DFT results

Neutral antisite lanthanum on the copper sublattice (4-fold site) in Al$_4$Cu$_3$La$_2$Pd (P$\bar{4}$m2) (40-atom supercell, elemental reference states) was studied in PET-OMat-S (machine-learned potential), where its defect formation enthalpy ΔH$_f$ equals 1.2 eV.
CrIr$_2$Rh (I$\bar{4}$m2) was studied in DFT-LDA, where its N(E) within ~0.2 eV of E$_F$ equals 0.978 states/eV per atom, its ⟨v$_F$⟩ equals 4.200 10⁵ m/s, its spin polarisation in the vicinity of the Fermi level equals 21.14 % and its largest local spin magnetic moment μ$_{spin}$ equals 1.229 μ_B.
Within BEEF-vdW, the (10$\bar{1}$0) surface of MgNY$_3$ (R$\bar{3}$c) (film 3.9 angstroms in thickness) is found to have a N(E) within ~0.2 eV of E$_F$ of 1.224 states/eV per atom.
Within HSE06 hybrid DFT, the (001) surface of H$_4$K$_2$Mg (I4/mmm) (film 20.1 angstroms in thickness) is found to have a VBM depth below vacuum of 4.2 eV.
AgGaP2Se6 (C2) was studied in MACE-MPA-0+D3(BJ) (machine-learned potential), where its bulk modulus B equals 37 GPa.
Within PET-OMat-S (machine-learned potential), Au$_2$Mg$_8$Pd (Immm) is found to have a bulk modulus B of 59 GPa.
An isolated sheet of HfNbS$_8$Sn$_2$ was studied in r2SCAN+D3(BJ)-ATM, where its N(E) within ~0.4 eV of E$_F$ equals 0.264 states/eV per atom.
Within r2SCAN+D3(BJ), GaIn$_3$SSe$_3$ (Pm) is found to have a calculated minimum direct band gap of 1.033 eV.
Ba substituting for La in LaIr (P63/mmc) (1 in 16) was studied in r2SCAN meta-GGA, where its N(E) within ~0.4 eV of E$_F$ equals 0.419 states/eV per atom.
Ag substituting for V in corundum-type V2O3 (R-3c) (1 in 16) was studied in HSE06 hybrid DFT, where its net spin magnetisation per cell equals 28 μ_B and its largest local spin magnetic moment μ$_{spin}$ equals 1.693 μ_B.
Within HSEsol, an isolated sheet of SeTe$_3$W$_2$ (remark: doubtful) is found to have a VBM depth below vacuum of 5.3 eV.
Within r2SCAN+rVV10, an isolated sheet of Cl$_2$Sn (C2/m) (layer count 1) is found to have an electron band mass of 0.57 m₀.
Within r2SCAN meta-GGA, Cl$_3$CrFTl$_2$ (Immm) is found to have a volume per atom of 25 Å3/atom.
Within PBEsol+DMFT, a slab model of the (010) surface of F$_4$MgPd (thickness ≈ 13 Å, indexed as {110} in the underlying tetragonal cell, H substituted for the outermost F) is found to have a largest paramagnetic-state d-shell local moment at long times of 1.902 μ_B and a largest instantaneous d-shell magnetic moment of 1.929 μ_B.
Within r2SCAN meta-GGA, the (100) surface of Au$_3$In$_2$Pd (C2/m) (film 12.0 angstroms in thickness) is found to have a N(E) within ~0.2 eV of E$_F$ of 0.308 states/eV per atom.
A neutral Pt vacancy (next to 4 Au and 8 Pt) in Pt4NiAu (P4/mmm) (24-atom cell, from the pure elements) was studied in r2SCAN meta-GGA, where its defect formation enthalpy ΔH$_f$ equals 0.7 eV.